Simulation summary

Task: estimate the transition-state theory on optB88-vdW//r2SCAN+rVV10 result for RuO4 adsorbed on a full inhibitor layer of methanesulfonic acid (bound by MeSO3H + OH* → CH3SO3* + H2O; 0.7 per nm²) on amorphous SiO₂ with a methylated surface, used as a model of SiOCH, having 2.8 Si-CH₃ and 1.4 OH per square nanometer (1.45 nm² slab cell, gas phase at 10 Pa) (remark: not checked against measurements; one patch of a glass that a learned potential made; the slab may have a lower form; with estimated vibrations).
Answer: log10 of the equilibrium fractional coverage of the molecular (non-dissociated) precursor state at 250 °C, ignoring its reactions -6.4

Q: What does transition-state theory on HSE06-D3(BJ)//r2SCAN+rVV10 give for MoCl5 adsorbed on a full inhibitor layer of aniline (bound by aniline + OH* → C6H6N* + H2O; 2.3 per nm²) on hydroxylated (1̄11) surface of monoclinic ZrO₂, with 4.5 bridging OH groups per nm² (1.33 nm² slab cell, gas phase at 10 Pa) (remark: not checked against measurements; with estimated vibrations)?
A: The log10 of the equilibrium fractional coverage of the molecular (non-dissociated) precursor state at 400 °C, ignoring its reactions is 0.0.

Q: What does transition-state theory on r2SCAN+rVV10 give for N,N-dimethylaniline adsorbed on clean (0001) surface of ruthenium (1.01 nm² slab cell, gas phase at 10 Pa)?
A: The log10 of the equilibrium fractional coverage of the molecular (non-dissociated) precursor state at 250 °C, ignoring its reactions is 0.0.

Q: What does transition-state theory on r2SCAN+rVV10 give for bis(acetylacetonato)dioxomolybdenum adsorbed on a full inhibitor layer of acetic acid (bound by AcOH + NH2* → C2H3O2* + NH3; 4.3 per nm²) on amorphous Si3N4 with 4.3 NH2 and 4.3 NH per nm² (1.16 nm² cell, gas at 10 Pa) (remark: not checked against measurements; one patch of a glass that a learned potential made; the slab has a lower form; with estimated vibrations)?
A: The log10 of the equilibrium fractional coverage of the molecular (non-dissociated) precursor state at 250 °C, ignoring its reactions is -5.6.

Task: estimate the transition-state theory on optB88-vdW//r2SCAN+rVV10 result for bis(ethylcyclopentadienyl)ruthenium adsorbed on a full inhibitor layer of 1,3-dimethylimidazol-2-ylidene (bound by IMe → C5H7N2* + ½ H2; 3.4 per nm²), less one molecule per cell, on clean (111) surface of copper (1.48 nm² slab cell, gas phase at 10 Pa) (remark: not checked against measurements; with estimated vibrations).
Answer: log10 of the equilibrium fractional coverage of the molecular (non-dissociated) precursor state at 250 °C, ignoring its reactions -5.3

Task: estimate the transition-state theory on ωB97M-V//r2SCAN+rVV10 result for tetrakis(ethylmethylamido)hafnium adsorbed on a full inhibitor layer of butylphosphonic acid (bound by BuPO3H2 + OH* → PC4H10O3* + H2O; 3.3 per nm²) on amorphous HfO₂ surface with an OH density of 6.7 nm⁻² (1.19 nm² slab cell, gas phase at 10 Pa) (remark: not checked against measurements; one patch of a glass that a learned potential made; with estimated vibrations).
Answer: log10 of the equilibrium fractional coverage of the molecular (non-dissociated) precursor state at 250 °C, ignoring its reactions -8.8

Task: estimate the transition-state theory on optB88-vdW//r2SCAN+rVV10 result for C6H6 adsorbed on clean (110) surface of tungsten (1.13 nm² slab cell, gas phase at 10 Pa) (remark: not checked against measurements).
Answer: log10 of the equilibrium fractional coverage of the molecular (non-dissociated) precursor state at 250 °C, ignoring its reactions 0.0

Task: estimate the transition-state theory on optB88-vdW//r2SCAN+rVV10 result for bis(cyclopentadienyl)ruthenium adsorbed on a full inhibitor layer of butanethiol (bound by BuSH → C4H9S* + ½ H2; 5.6 per nm²) on clean TiN(100) (1.78 nm² slab cell, gas phase at 10 Pa) (remark: not checked against measurements; the reference layer relaxed to a lower form; with estimated vibrations).
Answer: log10 of the equilibrium fractional coverage of the molecular (non-dissociated) precursor state at 250 °C, ignoring its reactions -7.6

Q: What does transition-state theory on optB88-vdW//r2SCAN+rVV10 give for MoCl5 adsorbed on a full inhibitor layer of phenol (bound by phenol → C6H5O* + ½ H2; 2.6 per nm²) on clean (110) surface of molybdenum (1.54 nm² slab cell, gas phase at 10 Pa) (remark: not checked against measurements; each molecule is taken to wait as the bound ion; the adsorbed precursor is ionized, so this holds only at about one per cell; with estimated vibrations)?
A: The log10 of the equilibrium fractional coverage of the molecular (non-dissociated) precursor state at 400 °C, ignoring its reactions is -3.2.

Q: What does transition-state theory on HSE06-D3(BJ)//r2SCAN+rVV10 give for HfI4 adsorbed on a-MoO₃ with 4.1 OH/nm² (Mo native oxide model) (1.46 nm² slab cell, gas phase at 10 Pa) (remark: not checked against measurements; includes a rearrangement of the surface; one patch of a glass that a learned potential made)?
A: The log10 of the equilibrium fractional coverage of the molecular (non-dissociated) precursor state at 250 °C, ignoring its reactions is -1.3.

Q: What does transition-state theory on rev-vdW-DF2//r2SCAN+rVV10 give for MoOCl4 adsorbed on a full inhibitor layer of acetic acid (bound by AcOH + OH* → C2H3O2* + H2O; 5.4 per nm²) on amorphous Al₂O₃ surface with an OH density of 7.2 nm⁻² (1.11 nm² slab cell, gas phase at 10 Pa) (remark: not checked against measurements; one patch of a glass that a learned potential made; the reference layer relaxed to a lower form; the slab has a lower form; with estimated vibrations)?
A: The log10 of the equilibrium fractional coverage of the molecular (non-dissociated) precursor state at 400 °C, ignoring its reactions is -8.6.

Task: estimate the transition-state theory on optB88-vdW//r2SCAN+rVV10 result for TiCl4 adsorbed on a full inhibitor layer of acetic acid (bound by AcOH + OH* → C2H3O2* + H2O; 4.1 per nm²), less one molecule per cell, on amorphous TiO₂ surface with an OH density of 4.1 nm⁻² (1.46 nm² slab cell, gas phase at 10 Pa) (remark: not checked against measurements; one patch of a glass that a learned potential made; with estimated vibrations).
Answer: log10 of the equilibrium fractional coverage of the molecular (non-dissociated) precursor state at 250 °C, ignoring its reactions -5.4